First-principles data

* reaction Ti(N(CH3)2)3(Cp)* → Ti(N(CH3)2)2(Cp)* + N(CH3)2* on Si-terminated C54-TiSi2(111) precovered with 17.6 Ti per nm², lateral cell area: 1.82 nm²: rev-vdW-DF2 (remark: the surface itself rearranges) d(Ti–N) at the transition state for the bond being cleaved 2.85 Å, abs(ν_imag) at the TS, rigid slab 69 cm-1, ZPE correction to Ea,fwd -0.05 eV